Within RPBE//rev-vdW-DF2, the SiH* adlayer on HfSi(210) (Si termination, b < c < a) (periodic surface cell of 1.07 square nanometres) (remark: not checked against measurements) is found to have an average formation energy per adsorbate with respect to SiH<sub>4</sub> and H<sub>2</sub> gases, 14.0 adsorbates/nm² of 0.14 eV and an average formation energy per adsorbate with respect to SiH<sub>4</sub> and H<sub>2</sub> gases, 15.0 adsorbates/nm² of 0.22 eV.
Within r²SCAN, an O atom (neighbours Ga at 1.88 Å (which has 3 O), Zn at 2.05 Å (5 O), Zn at 2.10 Å (4 O), In at 2.17 Å (6 O); 2.9 Å from the defect) at an O vacancy (charge +1; the missing O was bonded to 1 In, 1 Ga and 2 Zn; nearest metals Ga at 1.6 Å, Zn at 2.1 Å, In at 2.3 Å, Zn at 2.7 Å and Ga at 3.4 Å) in amorphous InGaZnO<sub>4</sub> quenched at 270 K/ps (remark: not checked against measurements; a learned potential made the glass; the structure isn't a minimum in HSE06; this form is never the stable one in HSE06) is found to have a contact hyperfine parameter for O-17 of -35.5 MHz, a principal ¹⁷O hyperfine coupling constant of smallest magnitude of -23.1 MHz, a principal ¹⁷O HFCC (middle in magnitude) of -23.3 MHz and a ¹⁷O hyperfine tensor eigenvalue of greatest magnitude of -60.2 MHz.
A Si atom (bonded to 3 O at 1.58 to 1.65 Å and 1 Si at 2.30 Å; 1.6 Å from the defect's centre; 2.1 Å into the amorphous SiO2 from the interface) at an O vacancy (charge 0; 3.5 Å into the amorphous SiO2 from the interface) in a stack of interface model of monoclinic HfO<sub>2</sub>(001) on a-SiO<sub>2</sub> was studied in PBEsol ΔSCF on HSE06 geometries (remark: atoms' shifts narrowly missed their lab check; one small model of the interface; the frozen core made Si's shifts 12% too large in test molecules), where its Si 2p core-level shift relative to the same atom in the defect-free structure equals -0.53 eV, its Si 2p chemical shift due to initial-state effects, relative to the same atom in the defect-free system equals -0.14 eV and its final-state contribution to the Si 2p core-level shift relative to the same atom without the defect equals -0.39 eV.
Within rev-vdW-DF2, Br adlayer on the mixed N/Ti-terminated TiN(100) surface (periodic surface cell of 1.07 square nanometres) (remark: not checked against measurements) is found to have a mean formation energy per adsorbate at 7.5 per nm², against Br<sub>2</sub>(g) of -1.78 eV, a mean formation energy per adsorbate at 8.4 per nm², against Br<sub>2</sub>(g) of -1.67 eV, a mean formation energy per adsorbate at 9.3 per nm², against Br<sub>2</sub>(g) of -1.49 eV and a mean formation energy per adsorbate at 11.2 per nm², against Br<sub>2</sub>(g) of -1.22 eV.
Within DD-RSH-CAM, O incorporated on the As sublattice in c-boron arsenide (remark: this method missed its lab check) is found to have a (1+/0) defect level above the top of the valence band of 0.42 eV, a (1+/0) defect level below the bottom of the conduction band of 1.37 eV, a (0/1−) defect level above the top of the valence band of 1.17 eV and a (0/1−) defect level below the bottom of the conduction band of 0.62 eV.
Within ωB97M-V//ωB97X-D3(BJ), the gas-phase dissociation InMe2(OtBu)⁻ → InMe(OtBu)⁻ + CH3 (remark: not checked against measurements) is found to have a D(0 K) of 1.41 eV.
an adlayer of atomic Al on Ni(111) (0.85 nm² cell) was studied in rev-vdW-DF2 (remark: not checked against measurements; lies above a mixture of thinner and denser layers in rev-vdW-DF2), where its mean energy of formation per adsorbate from Al(s) at 4.7 per nm² equals -0.77 eV and its mean energy of formation per adsorbate from Al(s) at 7.1 per nm² equals -0.82 eV.
An O atom (bonded to 2 Ga at 1.88 to 1.98 Å and 1 Zn at 1.97 Å; 2.9 Å from the defect's centre; 2.6 Å into the amorphous InGaZnO4 from the interface) at a Ga vacancy with added 2 H (charge -1; 2.0 Å into the amorphous InGaZnO4 from the interface) in a stack of amorphous Al2O3 on amorphous InGaZnO4 was studied in HSE (remark: one small model of the interface; includes a wider rearrangement of the stack; a lower structure may be missing), where its q<sub>IAO</sub>(O) in the ground state equals -0.93 e.